Simulation summary

When a nearest-neighbor V_Si–Sn_Si pair in diamond cubic Si (Fd3̄m) (charge +1, spin 1/2, about C2h symmetry, nucleus: Si with 3 Si at 2.35 to 2.39 Å and 1 Sn at 2.87 Å, with the most spin, mean of 2 alike) is calculated with DD-PBE0 on HSE06 geometries (remark: sensitive to the k-mesh), the atomic spin population (Voronoi partitioning) is 0.171 electrons.